{"formula": "the gas-phase dissociative electron attachment e⁻ + Pd(NH2)(acac) → Pd(NH2) + acac⁻", "case": "acac: acetylacetonato", "xc": "PBE0-D3(BJ)//ωB97X-D3(BJ)", "remark": "not checked against measurements", "thermochemical threshold energy at 0 K [eV]": 0.20}
{"formula": "the gas-phase dissociative ionization e⁻ + Cu(nacnac)(CNMe) → Cu(CNMe) + nacnac⁺ (rearranged) + 2 e⁻", "case": "CNMe: methyl isocyanide, nacnac: N,N'-dimethyl-2,4-pentanediiminato", "xc": "ωB97M-V//ωB97X-D3(BJ)", "remark": "not checked against measurements", "thermochemical threshold energy at 0 K [eV]": 8.61}
{"formula": "gas-phase dissociative ionization e⁻ + Ru(MeCp)H → RuH⁺ + MeCp + 2 e⁻", "xc": "CCSD(T)//ωB97X-D3(BJ)", "remark": "not checked against measurements; a large triples correction; a ground state's spin is unsure", "thermochemical threshold energy at 0 K [eV]": 12.26}
{"formula": "the gas-phase ion-pair formation e⁻ + Sc(OH)(OiPr)2 → Sc(OiPr)2⁺ + OH⁻ + e⁻", "xc": "ωB97M-V//ωB97X-D3(BJ)", "remark": "not checked against measurements", "thermochemical threshold energy at 0 K [eV]": 9.21}